DFT results

Compound & Symmetry & Case & Functional & Result & experiment \\
\hline
elemental ruthenium & - & - & DFT (PBE) & lattice constant a 2.721 Å; c-axis length 4.298 Å; theoretical density 12.18 g/cm³; mean distance to the closest neighbouring atom 2.662 Å; minimum nearest-neighbour distance 2.662 Å & a = 2.706 Å (hexagonal, 293 K), density = 12.36 g/cm³ (hcp, 293 K, X-ray diffraction) \\
Si5Ge3Sn2 & R3m & As substituting for Ge (next to 1 Si and 3 Sn), 16.7% As & DFT (PBE) & lattice constant a 4.084 Å; c-axis length 50.52 Å; average nearest-neighbor distance at the 4-coordinate dopant site 2.619 Å; relative change in volume per atom 0.460 % & - \\
orthorhombic HFeSe2 & #58 & - & DFT (PBE) & lattice constant a 5.283 Å; unit-cell edge length b 5.913 Å; c-axis length 3.678 Å; theoretical density 6.208 g/cm³; mean distance to the closest neighbouring atom 1.889 Å; minimum nearest-neighbour distance 1.716 Å & - \\
monoclinic TiHf3NbC5 & #8 & - & DFT (PBEsol) & lattice constant a 5.533 Å; unit-cell edge length b 3.194 Å; c-axis length 13.14 Å & - \\
AlB2N3 & Imm2 & S substituting for N (4-fold site), 1 in 15 & DFT (PBE) & lattice constant a 2.759 Å; unit-cell edge length b 8.439 Å; c-axis length 3.971 Å; average nearest-neighbor distance at the 2-coordinate dopant site 1.879 Å; relative change in volume per atom 4.622 % & - \\
monoclinic Sc9Al6CN14 & #12 & - & DFT (PBEsol) & lattice constant a 10.18 Å; unit-cell edge length b 9.209 Å; c-axis length 7.472 Å & - \\
Ni2GeSi & Pmn21 & - & DFT (PBE) & lattice constant a 3.399 Å; unit-cell edge length b 5.324 Å; c-axis length 5.734 Å; theoretical density 6.981 g/cm³; mean distance to the closest neighbouring atom 2.322 Å; minimum nearest-neighbour distance 2.279 Å & - \\
trigonal Cd3SSe2 & #164 & In_Cd defect (next to 6 Se), 1 in 12 & DFT (PBE) & lattice constant a 3.999 Å; c-axis length 9.803 Å; average nearest-neighbor distance at the 6-coordinate dopant site 2.839 Å; relative change in volume per atom 0.478 % & - \\